| Formula | Space group | Case | Method | Result |
|---|---|---|---|---|
| LaRhSn2 | Cmcm | - | SevenNet-l3i5 (machine-learned potential) | cell volume per atom 25.3 A^3/atom |
| lanthanum indium oxide | P21/m | - | DFT-HSE06 | computed minimum direct energy gap 4.267 eV |
| LaOH(11-20) | R-3m | 6.0 Å film | DFT-r2SCAN | surface energy 0.93 J/m2 |
| Si9C | I-4 | neutral Si vacancy (site 1 of 3), 30-atom cell | DFT (LDA) | computed energy of the lowest unoccupied state relative to the highest occupied state 0.000 eV |